Computed values

Formula	Space group	Functional	Result
ordered Y3CTe1.5Se0.5	C2/m	DFT-r2SCAN	free-carrier plasma energy without interband screening 2.54 eV; smallest eigenvalue of the unscreened plasma frequency tensor 1.72 eV; lowest volume plasmon energy Ep 15.99 eV; solar energy absorption of an opaque layer 68 %; VLT (10 nm film) 47 %; spectral width of the indefinite-permittivity range 0.11 eV
Na6Au2O	Fm-3m	DFT-r2SCAN	free-carrier plasma energy without interband screening 2.95 eV; lowest volume plasmon energy Ep 2.08 eV; interband absorption onset energy 0.44 eV; photon-energy span of the clear window above the plasmon 0.00 eV; −ε1/ε2 at 633 nm 0.63; solar energy absorption of an opaque layer 56 %
Rh5Pt3	P4/mmm	DFT-r2SCAN	free-carrier plasma energy without interband screening 7.47 eV; smallest eigenvalue of the unscreened plasma frequency tensor 6.85 eV; −ε1/ε2 at 633 nm 1.0; solar energy absorption of an opaque layer 17 %; VLT (10 nm film) 12 %; spectral width of the indefinite-permittivity range 0.00 eV
Ho2RhSi3	P63/mmc	DFT-r2SCAN	free-carrier plasma energy without interband screening 2.91 eV; smallest eigenvalue of the unscreened plasma frequency tensor 2.85 eV; lowest volume plasmon energy Ep 16.38 eV; solar energy absorption of an opaque layer 48 %; VLT (10 nm film) 25 %; spectral width of the indefinite-permittivity range 0.00 eV
YMgAg4	C2/m	DFT-r2SCAN	free-carrier plasma energy without interband screening 5.38 eV; smallest eigenvalue of the unscreened plasma frequency tensor 5.26 eV; lowest volume plasmon energy Ep 9.53 eV; −ε1/ε2 at 633 nm 0.63; solar energy absorption of an opaque layer 36 %; VLT (10 nm film) 36 %
ZrAg2	P6/mmm	DFT-r2SCAN	free-carrier plasma energy without interband screening 5.22 eV; smallest eigenvalue of the unscreened plasma frequency tensor 4.74 eV; lowest volume plasmon energy Ep 9.14 eV; −ε1/ε2 at 633 nm 0.23; solar energy absorption of an opaque layer 38 %; VLT (10 nm film) 16 %
Sr2CuAg2	C2/m	DFT-r2SCAN	free-carrier plasma energy without interband screening 3.63 eV; smallest eigenvalue of the unscreened plasma frequency tensor 3.30 eV; lowest volume plasmon energy Ep 7.89 eV; −ε1/ε2 at 633 nm 0.73; solar energy absorption of an opaque layer 36 %; VLT (10 nm film) 40 %
BaIr2GaSi	P4/nmm	DFT-r2SCAN	free-carrier plasma energy without interband screening 3.70 eV; smallest eigenvalue of the unscreened plasma frequency tensor 3.45 eV; lowest volume plasmon energy Ep 12.81 eV; solar energy absorption of an opaque layer 45 %; VLT (10 nm film) 26 %; spectral width of the indefinite-permittivity range 0.00 eV
Ta4MoRh	P4/mmm	DFT-r2SCAN	free-carrier plasma energy without interband screening 5.24 eV; smallest eigenvalue of the unscreened plasma frequency tensor 4.14 eV; lowest volume plasmon energy Ep 21.97 eV; −ε1/ε2 at 633 nm 0.25; solar energy absorption of an opaque layer 36 %; VLT (10 nm film) 18 %
MgHfPdPt	F-43m	DFT-r2SCAN	free-carrier plasma energy without interband screening 5.89 eV; lowest volume plasmon energy Ep 12.09 eV; −ε1/ε2 at 633 nm 1.0; solar energy absorption of an opaque layer 34 %; VLT (10 nm film) 55 %; ⟨ε2^inter⟩ (800–2500 nm) 42
Ca3Mg4Ag4	Immm	DFT-r2SCAN	free-carrier plasma energy without interband screening 4.58 eV; smallest eigenvalue of the unscreened plasma frequency tensor 4.09 eV; lowest volume plasmon energy Ep 9.02 eV; −ε1/ε2 at 633 nm 2.1; solar energy absorption of an opaque layer 19 %; VLT (10 nm film) 43 %
Y3RuAg2	P4/mmm	DFT-r2SCAN	free-carrier plasma energy without interband screening 4.61 eV; smallest eigenvalue of the unscreened plasma frequency tensor 4.45 eV; lowest volume plasmon energy Ep 11.45 eV; −ε1/ε2 at 633 nm 0.19; solar energy absorption of an opaque layer 42 %; VLT (10 nm film) 36 %
LaPd2Zn2	I4/mmm	DFT-r2SCAN	free-carrier plasma energy without interband screening 5.38 eV; smallest eigenvalue of the unscreened plasma frequency tensor 4.59 eV; lowest volume plasmon energy Ep 10.78 eV; −ε1/ε2 at 633 nm 0.53; solar energy absorption of an opaque layer 35 %; VLT (10 nm film) 36 %
Y4Ga12Sn	Im-3m	DFT-r2SCAN	free-carrier plasma energy without interband screening 4.61 eV; lowest volume plasmon energy Ep 13.98 eV; −ε1/ε2 at 633 nm 0.53; solar energy absorption of an opaque layer 28 %; VLT (10 nm film) 14 %; ⟨ε2^inter⟩ (800–2500 nm) 62
MgFeRhPt	F-43m	DFT-r2SCAN	free-carrier plasma energy without interband screening 4.73 eV; lowest volume plasmon energy Ep 16.25 eV; −ε1/ε2 at 633 nm 0.00; solar energy absorption of an opaque layer 42 %; VLT (10 nm film) 21 %; ⟨ε2^inter⟩ (800–2500 nm) 26
TiNi6Pd	P4/mmm	DFT-r2SCAN	free-carrier plasma energy without interband screening 4.26 eV; smallest eigenvalue of the unscreened plasma frequency tensor 4.09 eV; −ε1/ε2 at 633 nm 0.34; solar energy absorption of an opaque layer 32 %; VLT (10 nm film) 14 %; spectral width of the indefinite-permittivity range 0.00 eV